rhombohedral K$_{2}$Cu$_{3}$S$_{2}$F (R$\bar{3}$m); r²SCAN+rVV10; formation energy -1.05 eV/atom
CoCrO3 (R-3), temperature: 300; Boltzmann equation in r²SCAN (remark: without scattering by spins); mean lattice thermal conductivity at 300 K by the Boltzmann equation in r2SCAN 58.03 W/(m K); lattice thermal conductivity in r2SCAN at 300 K in the worst direction 55.0 W/(m K); ratio of the best direction's lattice thermal conductivity to the worst's at 300 K by the Boltzmann equation in r2SCAN 1.17
rhombohedral HgBSe (R$\bar{3}$m); r²SCAN+rVV10, from the Fermi surface; mean plasma frequency 1.47 eV
Nd$_{3}$Sc$_{2}$Ga$_{3}$O$_{12}$ garnet; r²SCAN; change of the mean refractive index with pressure 0.10 10⁻³ per GPa; largest stress-optic coefficient 3.72 per TPa; largest acousto-optic figure of merit for longitudinal sound 0.27 10⁻¹⁵ s³/kg; largest Brillouin figure n⁷p²/ρv 15.4 10⁻⁹ m² s/kg
cubic Sr$_{4}$Bi$_{3}$I (Im$\bar{3}$m); r²SCAN+rVV10; density 6.55 g/cm³; cohesive energy 3.22 eV/atom; states at Fermi level 0.422 per eV per atom
orthorhombic Ba$_{2}$LaGaTeSe$_{4}$ (Ima2), gap: HSE06, wavelength: 248, period: 100, width: 30, height: 150; Meep, on r²SCAN with the gap of HSE06; wire-grid extinction ratio at 248 nm 47.9 dB; wire-grid transmittance at 248 nm 39 %
tetragonal LaNi$_{2}$B$_{2}$C (I4/mmm); r²SCAN; density 6.90 g/cm³; energy above competing phases 3 meV/atom; cohesive energy 6.01 eV/atom; states at Fermi level 0.36 per eV per atom
hexagonal NdN (P6$_{3}$/mmc); r²SCAN; density 6.60 g/cm³ [measured: NdN (cubic, Fm-3m): density 7.69 g/cm³ (298 K)]
monoclinic ZnGaAlGeN$_{4}$ (Pc); HSE; formation energy -0.64 eV/atom
ScTi2B2N2 (P63/mmc); r²SCAN; shear modulus 211 GPa; Young's modulus 496 GPa
tetragonal LiIn$_{3}$As$_{2}$Se$_{2}$ (P$\bar{4}$m2); r²SCAN+rVV10; bulk modulus 46 GPa
monoclinic GeSb (C2/m); r²SCAN+rVV10; volume 28.2 Å³/atom